First-principles data

compound  symmetry  experiment  functional  result
ZnRbPS4  I-4  -  r2SCAN+rVV10  density ρ 2.90 g/cm^3; energy above the lowest-energy combination of other phases 22 meV/atom; E_coh 3.47 eV per atom
Bi2Pt  P31m  Bi2Pt (pyrite, Pa-3): density = 13.526 g/cm³ (298 K)  r2SCAN+rVV10  density ρ 13.05 g/cm^3; energy above the lowest-energy combination of other phases 51 meV/atom; E_coh 3.96 eV per atom; N(EF) 0.303 per eV per atom